Computed values

According to r2SCAN, AuAg2Mg4Ba in R-3m has an average volume per atom of 24.5 Å^3/atom.
According to r2SCAN+U shifted to the HSE06 gap, InCeCl4 in C2/c has an optical absorption edge at 1 μm⁻¹ (direct transitions only) of 4.62 eV, a computed optical absorption onset relative to Eg of 0.55 eV, an optical absorption edge at 10 μm⁻¹ (direct transitions only) of 6.01 eV, an α at 589 nm (direct transitions only) of 0.00 per μm and a limiting efficiency of a 0.5-micrometre-thick solar cell based on the direct absorption spectrum of 0.0 %.